Crystal  Symmetry  Case  Method  Remark  Surface energy [J/m2]
cubic perovskite KTaO3(211) surface  -  -  r2SCAN+rVV10  -  1.31
half-Heusler TaFeSb(331) surface  -  spin-restricted  r2SCAN  may be polar  2.35
Ti5WAlSnO(102) surface  Pmn21, #31  -  PBEsol  -  2.22
LiTa3Os4(11-20) surface  R-3m, #166  -  r2SCAN  -  3.11
Pd4Sb  C2/m  (001) surface  r2SCAN  -  1.03
GdHO(211) surface  F-43m, #216  -  r2SCAN  -  1.29
SnO2  Pbca  (211) surface  r2SCAN  -  1.42
half-Heusler HfIrAs(331) surface  F-43m, #216  -  r2SCAN  -  1.94